Simulation summary

With LAK on r2SCAN geometries, we obtain for a Ga atom (bonded to 4 O and 1 H; to 4 O without the defect; 1.86 Å from the defect) at interstitial H (charge -1; as H on metal; nearest metals Ga at 1.5 Å, Ga at 1.9 Å, Ga at 2.9 Å, Ga at 3.2 Å and Ga at 3.3 Å) in amorphous form of Ga2O3 (remark: such values missed their lab check; a learned potential made the glass; usually not the lowest form at this charge) a ⁷¹Ga C_Q of -30.7 MHz.